First-principles data

When Fe on Ga's site next to Sc on Ga's site in wurtzite GaN (space group P63mc) (charge 0, spin 5/2, about C1 symmetry, nucleus: Ga with 4 N at 1.93 to 1.96 Å, 3.21 Å from the atom with the most spin) is calculated with PBEsol on HSE06 geometries, the e²qQ/h for ⁶⁹Ga is -4.51 MHz and the Voronoi atomic spin population ρ is 0.016 electrons.

We ran r²SCAN on HSE06 geometries on a carbon dopant on an oxygen site next to a lithium interstitial in monoclinic Ga2O3 (charge 0, spin 1/2, on the O site with 4 Ga at a mean 2.01 Å, about C1 symmetry, nucleus: Ga with 3 O at 1.82 to 1.94 Å, 1 C at 1.92 Å and 1 Li at 2.33 Å, 1.92 Å from the atom with the most spin) (remark: this charge is never the stable one; the sign means little, as η is near 1) and found that its e²qQ/h for ⁶⁹Ga is 37.5 MHz.